Ba₃P₂F₄ [P4/mmm] was studied in r2SCAN meta-GGA, where its ΔE_f equals -3.03 eV per atom.
Within r2SCAN meta-GGA, CaVO₂ [Fd-3m] is found to have a ΔE_f of -2.71 eV per atom.
Hf₅Fe₂Cu [Cm] was studied in r2SCAN meta-GGA, where its ΔE_f equals -0.06 eV per atom.
TiNb₂O₅ [P1] was studied in r²SCAN+U, where its ΔE_f equals -2.80 eV per atom.
AgNiPS₄ [Pnma] was studied in r²SCAN+rVV10, where its ΔE_f equals -0.27 eV per atom.
Sn₂OS₃ [P6₃mc] was studied in r²SCAN+rVV10, where its ΔE_f equals -0.70 eV per atom.
Rb₂ScInF₆ [Fm-3m] was studied in r2SCAN meta-GGA, where its ΔE_f equals -3.25 eV per atom.
Within r2SCAN meta-GGA, MnRu₂Al₃ [P-3m1] is found to have a ΔE_f of -0.68 eV per atom.
Within r2SCAN meta-GGA, CoNi5Si3 [Amm2] is found to have a ΔE_f of -0.48 eV per atom.
Within r²SCAN+rVV10, Ti₅As₂ [P2₁/m] is found to have a ΔE_f of -0.84 eV per atom.
LiPtSn₂ [R-3m] (treated as non-magnetic) was studied in r2SCAN meta-GGA, where its ΔE_f equals -0.54 eV per atom.
Ga₂SnVO₄ [P3] was studied in r²SCAN+U+rVV10, where its ΔE_f equals -1.86 eV per atom.
Within r²SCAN+rVV10, Be4SnS4 [I41md] is found to have a ΔE_f of -0.84 eV per atom.
Within r2SCAN meta-GGA, Mn₂Ir [I4₁/amd] is found to have a ΔE_f of -0.41 eV per atom.
Within r2SCAN meta-GGA, SrCuIn₅ [I4mm] is found to have a ΔE_f of -0.30 eV per atom.
strontium hydroxide [Aea2] was studied in r2SCAN meta-GGA, where its ΔE_f equals -1.87 eV per atom. In the lab, Sr(OH)2 (Pnma) shows a formation enthalpy of -959 kJ/mol (298 K).